Calculated properties

In the lab, Ru2Si2U (I4/mmm) shows an ordered moment of 0.03 μB (CeCu2Si2 type, for U). When Ru2Si2U (I4/mmm, #139) is calculated with LAK, the spin moment of U is 2.36 μB.

We ran r2SCAN0 on L12 Al3U and found that its spin moment of U is 2.49 μB.

When USi2 (I41/amd) is calculated with DFT (r2SCAN), the spin moment of U is 2.15 μB.